tetragonal Sc₂AsN [#123] was studied in DFT-PBEsol, where its single-crystal elastic constant C33 equals 267.1 GPa, its single-crystal elastic constant C44 equals 71.74 GPa, its VRH Poisson's ratio equals 0.213, its longitudinal sound speed in the polycrystalline material equals 7.102 km s⁻¹, its shear sound speed (polycrystalline) equals 4.288 km s⁻¹ and its Debye characteristic temperature from elastic data equals 563.5 K.
Within DFT-PBEsol, rhombohedral AuK₄RbP₂ [#166] is found to have a single-crystal elastic constant C33 of 49.72 GPa, a single-crystal elastic constant C44 of 4.21 GPa, a VRH Poisson's ratio of 0.329, a longitudinal sound speed in the polycrystalline material of 3.071 km s⁻¹, a shear sound speed (polycrystalline) of 1.551 km s⁻¹ and a Debye characteristic temperature from elastic data of 166.8 K.
hexagonal Rh₅Mo [#189] was studied in DFT-PBEsol, where its single-crystal elastic constant C33 equals 559.1 GPa, its single-crystal elastic constant C44 equals 109.2 GPa, its Drude plasma energy ħω_p averaged over directions equals 5.295 eV, its bare in-plane plasma frequency ωp,ab equals 4.677 eV, its bare c-axis plasma frequency ωp,c equals 6.354 eV and its bulk resistivity × MFP, directional mean equals 7.415 10⁻¹⁶ Ω m².
Within DFT-PBEsol, trigonal Mg₂STe [#156] is found to have a single-crystal elastic constant C33 of 64.71 GPa, a single-crystal elastic constant C44 of 11.99 GPa, a VRH Poisson's ratio of 0.358, a longitudinal sound speed in the polycrystalline material of 4.443 km s⁻¹, a shear sound speed (polycrystalline) of 2.091 km s⁻¹ and a Debye characteristic temperature from elastic data of 232.2 K.
Within DFT-PBEsol, rhombohedral ZnB₂SiO₆ [#148] is found to have a single-crystal elastic constant C33 of 252.9 GPa, a single-crystal elastic constant C44 of 53.74 GPa, a VRH Poisson's ratio of 0.286, a longitudinal sound speed in the polycrystalline material of 8.624 km s⁻¹, a shear sound speed (polycrystalline) of 4.720 km s⁻¹ and a Debye characteristic temperature from elastic data of 776.1 K.
Within DFT-PBEsol, tetragonal InNi₂IrB [#123] is found to have a single-crystal elastic constant C33 of 473.0 GPa, a single-crystal elastic constant C44 of 24.75 GPa, a Drude plasma energy ħω_p averaged over directions of 4.008 eV, a bare in-plane plasma frequency ωp,ab of 4.139 eV, a bare c-axis plasma frequency ωp,c of 3.733 eV and a bulk resistivity × MFP, directional mean of 12.21 10⁻¹⁶ Ω m².
Within DFT-PBEsol, rhombohedral MnTi₃Ta₂ [#166] is found to have a single-crystal elastic constant C33 of 297.1 GPa, a single-crystal elastic constant C44 of 63.37 GPa, a VRH Poisson's ratio of 0.322, a longitudinal sound speed in the polycrystalline material of 5.161 km s⁻¹, a shear sound speed (polycrystalline) of 2.646 km s⁻¹ and a Debye characteristic temperature from elastic data of 353.5 K.
hexagonal AlGaCu₂Zr₂ [#187] was studied in DFT-PBEsol, where its single-crystal elastic constant C33 equals 156.7 GPa, its single-crystal elastic constant C44 equals 80.88 GPa, its Drude plasma energy ħω_p averaged over directions equals 3.938 eV, its bare in-plane plasma frequency ωp,ab equals 3.656 eV, its bare c-axis plasma frequency ωp,c equals 4.449 eV and its bulk resistivity × MFP, directional mean equals 11.91 10⁻¹⁶ Ω m².
KNa2SbO4 [I-42m] was studied in DFT-PBEsol, where its single-crystal elastic constant C33 equals 33.03 GPa, its single-crystal elastic constant C44 equals 18.80 GPa, its VRH Poisson's ratio equals 0.310, its longitudinal sound speed in the polycrystalline material equals 4.162 km s⁻¹, its shear sound speed (polycrystalline) equals 2.184 km s⁻¹ and its Debye characteristic temperature from elastic data equals 286.4 K.
Within DFT-PBEsol, rhombohedral VZr₃C₂N₂ [#166] (remark: not the ground state; doubtful) is found to have a single-crystal elastic constant C33 of 470.8 GPa, a single-crystal elastic constant C44 of 195.2 GPa, a VRH Poisson's ratio of 0.224, a longitudinal sound speed in the polycrystalline material of 8.498 km s⁻¹, a shear sound speed (polycrystalline) of 5.069 km s⁻¹ and a Debye characteristic temperature from elastic data of 742.2 K.
Within DFT (LDA), trigonal ZrGe₂O₆ [#162] is found to have a single-crystal elastic constant C33 of 323.8 GPa, a single-crystal elastic constant C44 of 155.3 GPa, a VRH Poisson's ratio of 0.281, a longitudinal sound speed in the polycrystalline material of 8.286 km s⁻¹, a shear sound speed (polycrystalline) of 4.572 km s⁻¹ and a Debye characteristic temperature from elastic data of 699.1 K.
rhombohedral AuCs₂I [#166] was studied in vdW-DF2, where its single-crystal elastic constant C33 equals 12.67 GPa, its single-crystal elastic constant C44 equals 8.53 GPa, its VRH Poisson's ratio equals 0.300, its longitudinal sound speed in the polycrystalline material equals 1.914 km s⁻¹, its shear sound speed (polycrystalline) equals 1.023 km s⁻¹ and its Debye characteristic temperature from elastic data equals 88.61 K.